HfTiSi2O8 (Imm2) / SevenNet-l3i5 (machine-learned potential) / V/N: 9.9 A^3/atom
orthorhombic Ni-Pt-Al compound NiPtAl14 (Cmmm) / PBE+rVV10L / density of states N(E) averaged over approximately EF ± 0.4 eV: 0.355 states/eV per atom